First-principles data

aqueous [In(HO2)(H2O)5]²⁺, octahedral, singlet, ligand bound by 1 O, protonated at O; ligand, in any protonation state: peroxide by B3LYP-D4/C-PCM with 12 explicit outer waters -> mean bond length from In to the ligand's O 2.126 Å, mean bond length from In to water 2.221 Å, number of hydrogen bonds donated to the outer waters 10, number of hydrogen bonds accepted from the outer waters 3
[In(SO3)(H2O)5]+ (solvent: water), pentagonal bipyramidal, singlet, ligand bound by 2 O; ligand, in any protonation state: sulfite by B3LYP-D4/C-PCM with 12 explicit outer waters -> mean bond length from In to the ligand's O 2.355 Å, mean bond length from In to water 2.237 Å, number of hydrogen bonds donated to the outer waters 8, number of hydrogen bonds accepted from the outer waters 5